| Compound | Space group | Method | Computed GLLB-SC direct–fundamental gap difference [eV] |
|---|---|---|---|
| Li2ZnSiS4 | I-4 | GLLB-SC | 0.07 |
| Cs2AgTaS4 | Fddd | GLLB-SC | 0.07 |
| KSn2IrS6 | C2/m | GLLB-SC | 0.05 |
| RbYO2 | R-3m | GLLB-SC | 0.13 |